Simulation summary

* tetragonal Zr₃Se₂ (I4/mmm, no. 139), under 1.5 GPa pressure: HSE06+D3(BJ) volume 19.7 Å³/atom